DFT results

At the r2SCAN+rVV10 level, a Cl atom (in Cl4Si2; bonded to Si, and to Cu of the surface) of reacted Si2Cl6 (split into Cl4Si2 (on Cu and O) and 2 × Cl (on Cu)) on pristine Cu<sub>2</sub>O(111) (surface coverage 0.81 nm⁻²) (remark: another termination may be more stable; the surface is metastable, as it has a lower form; other products may be lower) shows a bond length Cl-Si of 2.14 Å, a bond length Cl-Cu (to the surface) of 2.23 Å and a height above the adsorbate-free surface's top heavy atom of 1.6 Å.